First-principles data

formula, symmetry, system, method, remark, result
VCr₂CoRh₄, "I4/mmm, no. 139", under an applied pressure of 6 GPa, PBEsol+DMFT, -, maximum PM-phase persistent d-shell moment 1.239 μ_B; max. d-shell μ_inst 2.416 μ_B; quasiparticle mass renormalization 1.913
vanadium monoselenide, "P6₃/mmc, no. 194", "(0001)-plane biaxial strain: +2%, cell clamped out of plane", PBEsol+DMFT, not the ground state, maximum PM-phase persistent d-shell moment 2.969 μ_B; max. d-shell μ_inst 3.110 μ_B
BeMn3Te4, P-4m2, +1.5% uniaxial strain along [110], PBEsol+DMFT, -, maximum PM-phase persistent d-shell moment 4.800 μ_B; max. d-shell μ_inst 4.821 μ_B
cesium manganese tribromide, "Pm3̄m, no. 221", -, PBEsol+DMFT, -, maximum PM-phase persistent d-shell moment 4.866 μ_B; max. d-shell μ_inst 4.879 μ_B
Rh₂CoAl₃, "P4/mmm, no. 123", -, PBEsol+DMFT, -, maximum PM-phase persistent d-shell moment 0.248 μ_B; max. d-shell μ_inst 1.356 μ_B; quasiparticle mass renormalization 1.410
Ru2Hf2C3, C2/m, +2.25% uniaxial strain along [001], PBEsol+DMFT, -, maximum PM-phase persistent d-shell moment 0.109 μ_B; max. d-shell μ_inst 1.554 μ_B; quasiparticle mass renormalization 1.087
CaCoF5, C2/m, "-3% biaxial strain in the (001) plane, other dimensions held", PBEsol+DMFT, -, maximum PM-phase persistent d-shell moment 3.792 μ_B; max. d-shell μ_inst 3.816 μ_B
LaNi₇O₁₂, "Im3̄, no. 204", under an applied pressure of 3 GPa, PBEsol+DMFT, -, maximum PM-phase persistent d-shell moment 1.113 μ_B; max. d-shell μ_inst 1.431 μ_B
kotulskite (palladium monotelluride), "P6₃/mmc, no. 194", -, PBEsol+DMFT, -, maximum PM-phase persistent d-shell moment 0.031 μ_B; max. d-shell μ_inst 0.747 μ_B; quasiparticle mass renormalization 1.031
V4SSe6Te, Cm, on the lattice of Mo4SSe6Te, PBEsol+DMFT, -, maximum PM-phase persistent d-shell moment 0.652 μ_B; max. d-shell μ_inst 1.912 μ_B; quasiparticle mass renormalization 1.602
Ti₃Ag₃Pt₂, "R3̄m, no. 166", -, PBEsol+DMFT, -, maximum PM-phase persistent d-shell moment 0.388 μ_B; max. d-shell μ_inst 1.674 μ_B; quasiparticle mass renormalization 1.296
CrCo₂CuN, "P4/mmm, no. 123", in the CrCo₂PdN lattice, PBEsol+DMFT, -, maximum PM-phase persistent d-shell moment 2.309 μ_B; max. d-shell μ_inst 2.921 μ_B